DFT results

| formula | symmetry | system | method | result |
|---|---|---|---|---|
| GaCrSnO6 (gallium chromium tin oxide) | P42nm, tetragonal | (110) face, O termination above 2 O | r2SCAN | outward relaxation of surface O atoms relative to the slab center -0.07 Å |
| BaVO6P | P21/c, monoclinic | (10-2) face, O termination above O | r2SCAN | outward relaxation of surface O atoms relative to the slab center -0.03 Å |
| Bi3AsTe3 | P21/m, monoclinic | (001) face, BiAsTe termination above Bi | r2SCAN+rVV10 | outward relaxation of surface Bi atoms relative to the slab center -0.08 Å; outward relaxation of surface As atoms relative to the slab center -0.01 Å; outward relaxation of surface Te atoms relative to the slab center 0.55 Å |
| SrMnSe2O8 | R-3, rhombohedral | (10-14) face, O termination above O and O | r2SCAN+U | outward relaxation of surface O atoms relative to the slab center 0.14 Å |